DFT results

Compound	Symmetry	Case	Theory	V/N [Å³/atom]
BaNb2O6Sr	P4/mmm, tetragonal	+3% biaxial strain in the (100) plane	DFT-PBE	14.3
Bi5SbSe4Te5	Cm, monoclinic	-1.2% biaxial strain in the (001) plane	GFN1-xTB (tight binding)	27.9